Simulation summary

When trimethoxy(phenyl)silane adsorbed on amorphous Al2O3 with 7.2×10¹⁴ OH/cm² (in-plane cell area 2.22 nm², pressure of the gas 10 Pa) is calculated with transition-state theory on ωB97M-V//r2SCAN+rVV10 (remark: not checked against measurements; one patch of a glass that a learned potential made; the slab has a lower form), the log10 of the equilibrium site occupancy (fraction of sites) by the intact molecule at 250 °C, neglecting reactions is -0.8. When a Cl–vacancy defect pair (Cl_S–v_S) in tungstenite (tungsten(IV) sulfide) [No. 194] (2H polytype, at the measured lattice, charge +1, atom: S with 3 W at 2.39 to 2.41 Å, 3.1 Å from the defect) is calculated with PBEsol ΔSCF on r2SCAN geometries (remark: such values missed their lab check, which had only other elements), the S 2p XPS chemical shift relative to the defect-free host is 0.51 eV. When a trivalent silicon defect bonded to three oxygen atoms near the SiO2/Si(001) interface in model 3 (3.6 Å into the amorphous SiO2 from interface 2, total charge 0, reaction: Si• + NH3 → Si-NH2 + H) is calculated with RPBE (remark: one path at one site in one model; the bonds that change differ from those named; the products have a lower arrangement; not checked against measurements), the reverse energy barrier is 0.17 eV. When the reaction HF(g) → F(surface) + 1/2 H2(g) on F/Al(111) with 1.2 F atoms nm⁻² adsorbed on the originally clean surface (A = 0.83 nm² per surface cell) is calculated with rev-vdW-DF2//r2SCAN+rVV10 (remark: r2SCAN+rVV10 missed its lab check), the mean ΔE_rxn from zero up to this coverage is -1.37 eV. When a metal with a share of the trapped electrons at interstitial H (charge -1; with two electrons trapped on metals) in amorphous InGaZnO_x (In/Ga/Zn molar ratio 1/1/2) is calculated with r2SCAN ΔSCF (remark: not checked against measurements; a learned potential made the glass; some sites may ionize in a larger cell; some sites include a lasting rearrangement of the glass; most sites are probably less stable than at charge +1), the 1-sigma scatter of the Zn 2p core-electron binding energy shift (ΔCEBE) across 8 sites where the atom concerned is zinc is 0.20 eV. When one excess Cd atom in hydrogenated a-SiN at 20 at.% H (charge state 0, ground-state site in each structural model, averaged over models) is calculated with r²SCAN (remark: the glass is a bond-switching model), the QTAIM charge of Cd is 0.42 e and the net spin moment is 0 μB. We ran r2SCAN+rVV10 on the ligand transfer O* + NbCl5 → O-NbCl4* + Cl*, which hands Cl to a top Zn atom (originally bonded to 3 O) on bare wurtzite ZnO(10-10) (1.34 nm² cell) and found that its length of the newly formed Cl-Zn bond in the product is 2.38 Å and its length of the newly formed Nb-O bond in the product is 1.79 Å. When substitutional Ta on the W site in freestanding 2H-WTe2 monolayer is calculated with r2SCAN+rVV10 (remark: depends on the cell's size; such values missed their lab check), the E(+/0) - E_VBM is -0.21 eV, the E_CBM - E(+/0) is 1.38 eV and the (+1/0) charge transition level relative to the vacuum level is -5.09 eV. We ran r²SCAN on a Ga atom (neighbours O at 1.85, 1.86, 1.86 and 1.86 Å; nearest metal Zn at 2.99 Å; 2.24 Å from the defect) at an O vacancy (charge +2; the missing O was bonded to 1 In, 2 Ga and 1 Zn; nearest metals Ga at 1.9 Å, Ga at 2.2 Å, Zn at 2.3 Å, In at 2.7 Å and Ga at 3.0 Å) in amorphous In-Ga-Zn oxide (In:Ga:Zn = 2:3:1) (remark: such values missed their lab check; a learned potential made the glass) and found that its NQCC C_Q for Ga-71 is 16.6 MHz and its EFG asymmetry parameter η is 0.72. When the reaction CH2NCH* + O* → CH2NC* + OH* on Cu(111) is calculated with harmonic transition-state theory on rev-vdW-DF2 (remark: this method missed its lab check on barriers), the lg(k_f/s⁻¹) at 200 °C, site-normalised, unit coverages is 8.1, the lg(k_f/s⁻¹) at 300 °C, site-normalised, unit coverages is 9.1, the lg(k_f/s⁻¹) at 400 °C, site-normalised, unit coverages is 9.8 and the lg(k_rev/s⁻¹) at 300 °C, site-normalised, unit coverages is 2.9. When an ordered monolayer of the alcohol C12H26O (R-OH → RO* + H*, R = dodecyl, H* on a surface anion) on bare Cu2O(111) (4.84 molecules per nm², 3 per cell) is calculated with rev-vdW-DF2 (remark: not checked against measurements; a non-stoichiometric surface may be more stable; not every molecule is bonded to the surface; protons moved, so the layer isn't quite the equation's product; includes a rearrangement of the surface), the ΔE_rxn per molecule (vs uncoated surface + gas, negative if favourable) is -1.96 eV and the energy change per unit area on reaction of the gas with the uncoated surface (negative if energy is released) is -9.5 eV/nm². We ran B2GP-PLYP-D3(BJ)//ωB97X-D3(BJ) on the gas-phase DEA reaction TiClBr3 + e⁻ → TiClBr2⁻ + Br (remark: not checked against measurements) and found that its 0 K thermochemical threshold energy is 1.36 eV. We ran HSE06 on a Li–Zn defect pair (Li_Zn–Zn_Ga) in indium gallium zinc oxide (InGaZnO4) [No. 10] (cation-ordered structure, lowest-energy configuration for each charge state) (remark: not checked against measurements) and found that its E(0/-) - E_VBM is 0.69 eV, its linear pressure coefficient of ε(0/-1) − E_VBM is -29 meV/GPa and its pressure coefficient of E_C − ε(0/-1) is 52 meV/GPa. When a bilayer of MoSSe (S-Mo-Se from the bottom) sliding from AbA BaB to AbA CbC stacking (sites lettered from the bottom, anions in capitals) is calculated with optB86b-vdW (remark: not checked against measurements), the lattice parameter fixed to that of the isolated monolayer is 3.225 Å, the change in the electrostatic potential rise from the vacuum below to the vacuum above is -20.4 mV and the half the magnitude of the change in 2D out-of-plane polarization on switching is 0.091 pC/m. We ran ωB97M-V/C-PCM//B3LYP-D4 on the aqueous cleavage of the In-O bond of [In(OH)3-OSi(OH)3]⁻ (a cluster model of a silicate of In) by acid hydrolysis with H3O⁺ (3 additional explicit water molecules, 1 M etchant, hydrolysis) (remark: this method missed its lab check; includes the metal's uptake of water; the metal may hold too few waters; forms with a further bridge, which can be much lower, were left out) and found that its complexation free energy at 25 °C (reactant complex minus separated reactants) is -72.1 kJ/mol, its ΔG(separated reactants → TS) at 25 °C for In–O rupture is -25.1 kJ/mol and its relative Gibbs energy of the post-reaction complex (25 °C, separated reactants as zero) is -52.0 kJ/mol. When hcp caesium is calculated with PBEsol + Boltzmann transport with electron-phonon scattering (remark: the same calculation in r2SCAN missed its lab check on Hall coefficients for a constant mean free path), the ordinary Hall coefficient for B ∥ a and ω_cτ ≪ 1 at 295 K (R_H < 0 for electrons) is -6.38 ×10⁻¹⁰ m³/C, the initial slope dρ_H/dB of the ordinary Hall resistivity at 295 K for B ∥ c (negative if electron-like) is -3.84 ×10⁻¹⁰ m³/C, the orientationally averaged weak-field ordinary Hall coefficient at 295 K is -5.54 ×10⁻¹⁰ m³/C and the Hall mobility μ_H limited by electron-phonon scattering (T = 295 K, from orientationally averaged quantities) is 21 cm²/(V s). When the isolated neutral Ge–Pb diatomic system (lowest-energy state found, ratio of the interatomic potential to the unscreened nuclear repulsion) is calculated with scalar-relativistic r2SCAN (remark: not checked against measurements), the interatomic screening function at 0.8 Å separation is 0.0123, the interatomic screening function at 0.9 Å separation is 0.00845 and the interatomic screening function at 1 Å separation is 0.00578. We ran r2SCAN molecular dynamics on one impact of a neutral 15 eV Ar atom on non-crystalline SiO2 having 1.4 free OH groups per nm² of surface (incident along the normal, aimed at a point 0.1 Å from the highest Si atom, on a line that passes 1.28 Å from O at the top and 1.96 Å from H 0.1 Å above the top, slab at 0 K, depths below the host's highest atom, negative above it) (remark: one trajectory, not a mean; a learned potential made the glass) and found that its slab kinetic energy at 1.3 fs is 0.00 eV, its slab kinetic energy at 8.8 fs is 0.00 eV, its slab kinetic energy at 16.3 fs is 0.06 eV, its slab kinetic energy at 25.3 fs is 1.57 eV, its slab kinetic energy at 35.8 fs is 5.15 eV and its slab kinetic energy at 40.3 fs is 6.08 eV. We ran r2SCAN+rVV10 on a Si dangling bond (backed by three Si) near the interface of Si2N2O on Si(001) (1.0 Å into the Si from interface 2, total charge 0, reaction: Si-H + HF → Si-F + H2) (remark: one path at one site in one model; the bonds that change differ from those named; not checked against measurements) and found that its E_IS − [E(neutral passivated site) + E(HF, gas)] is 0.28 eV, its TS energy vs. isolated neutral passivated site + HF(g) is 1.83 eV, its energy of the reaction end point, taking the isolated charge-neutral passivated site plus HF(g) as zero is -0.26 eV and its asymptotic reaction energy (separated reactants to separated products) is -0.91 eV. When a Sb-on-Hf substitution (Sb_Hf) in hafnium zirconate (HfZrO4) [No. 2] (ordered alloy) is calculated with G0W0@r2SCAN + r2SCAN relaxation energies (remark: the host's gap may be too narrow; not converged with the cell's size; not checked against measurements), the E(+/-) - E_VBM is 3.20 eV. When the etch step (*Si)GeHCl2 → *SiCl + GeHCl(g) (GeHCl leaving) on Si(111):H with one H per top Si (A = 1.15 nm² per surface cell) is calculated with ωB97M-V//r2SCAN+rVV10 (remark: r2SCAN+rVV10 missed its lab check on desorption), the overall reaction energy to the desorbed products is 1.27 eV and the desorption energy of the volatile product is 0.43 eV. We ran harmonic transition-state theory on rev-vdW-DF2 on the reaction Ru(cymene)(chd)* → Ru(cyclo[CH2CHCHCHCHCH])(cymene)* + H* on Ru(0001) precovered with 0.6 cymene per nm² (1.59 nm² cell, chd: 1,3-cyclohexadiene, cymene: p-cymene) (remark: this method missed its lab check on clean surfaces' barriers; any barrier to entering the layer is left out; may be too fast, as any rise to the separated fragments isn't counted) and found that its log10 of the reactive uptake coefficient at 300 °C, excluding site blocking by the layer is 0.0. When the ligand transfer O* + SF4 → O-SF3* + F*, which hands F to a top Mg atom (originally bonded to 5 O) on unpassivated MgO(100) surface (A = 1.41 nm² per surface cell) is calculated with ωB97M-V//r2SCAN+rVV10 (remark: not checked against measurements), the reaction barrier with respect to the adsorbed reactant is 0.51 eV, the energy of the TS referenced to the separated reactants is -0.67 eV and the reverse activation barrier, E_a,rev is 0.17 eV. When an In atom (bonded to 5 O; 3.64 Å from the defect) at interstitial H (charge -1; as H on metal; nearest metals In at 1.8 Å, Ga at 2.3 Å, Ga at 2.7 Å, Zn at 2.8 Å and Zn at 3.0 Å) in amorphous InGaZnO_x (In/Ga/Zn molar ratio 4/2/3) is calculated with HSE06 on r2SCAN geometries (remark: such values missed their lab check, which had only other elements; a learned potential made the glass; usually not the lowest form at this charge), the ¹¹⁵In quadrupolar coupling constant C_Q is 369 MHz.